First-principles data

crystal; space group; functional; magnetic moment per atom [μ_B/atom]
Mn2TiSnO6; R3; PBE; 0.00
monoclinic CrMn2O7P; Cm, no. 8; PBE+U; 1.00